First-principles data

We ran optB88-vdW//rev-vdW-DF2 on Ir(CH3C(O)CC(CH3)O)(acac)2 adsorbed on Ir(111) precovered with 23.6 B per nm² (1.61 nm² cell, acac: acetylacetonate) (remark: the same calculation in rev-vdW-DF2 missed its lab check on clean surfaces; the surface itself rearranges; the layer rearranges into a higher form than its reference, and a lower one may exist; the search may have missed a lower arrangement of the layer) and found that its formation energy relative to Ir(s), CH4(g), H2O(g) and H2(g) is 12.38 eV and its ΔΔE_ads vs. clean surface (positive = weaker binding) is -1.65 eV. When MoO2(HBr)(NH2)Br adsorbed on Mo/N-terminated β-Mo2N(001) is calculated with rev-vdW-DF2 (remark: this method missed its lab check; some starts fell apart, so it may be short-lived), the formation energy with Mo(s), HBr(g), NH3(g), H2O(g) and H2(g) as reference species is -5.89 eV. When a H2 molecule at an interstitial site in amorphous InGaZnO with an In:Ga:Zn ratio of 2:1:2 (void-adjacent sites (mean), Fermi energy at the CB minimum, w.r.t. H2 gas) is calculated with DD-PBE0 (remark: a learned potential made the glass; not checked against measurements), the energy to form the defect with net charge 0 and H2 intact is 0.25 eV. When Al(acac)(CH3) adsorbed on Al-terminated θ-CuAl2(001) (acac: acetylacetonate) is calculated with RPBE//rev-vdW-DF2 (remark: the same calculation in rev-vdW-DF2 missed its lab check), the formation energy relative to Al(s), CH4(g), H2O(g) and H2(g) is 4.80 eV. When atomic H adsorbed on Rh(111) precovered with 3.0 CH2CHCH2 per nm² (1.01 nm² cell) is calculated with rev-vdW-DF2 (remark: this method missed its lab check on clean surfaces), the formation energy with H2(g) as the reference state is -0.50 eV and the ΔΔE_ads vs. clean surface (positive = weaker binding) is 0.02 eV. When atomic H adsorbed on Al/Ni-terminated NiAl(110) precovered with 1.8 Ni(Cp) per nm² (1.64 nm² cell) is calculated with rev-vdW-DF2 (remark: this method missed its lab check on clean surfaces), the formation energy with H2(g) as the reference state is -0.40 eV. When CH2CHCH2 on Mo(110) is calculated with rev-vdW-DF2 (remark: this method missed its lab check), the energy of formation from CH4(g) and H2(g) is 1.11 eV. When Ti(cyclo[CCHCHCHCHCH])(C6H6) adsorbed on Al-terminated γ-TiAl(110) is calculated with optB88-vdW//rev-vdW-DF2 (remark: the same calculation in rev-vdW-DF2 missed its lab check), the formation energy, ΔE_form, using solid Ti, CH4 gas and H2 gas as references is 11.12 eV.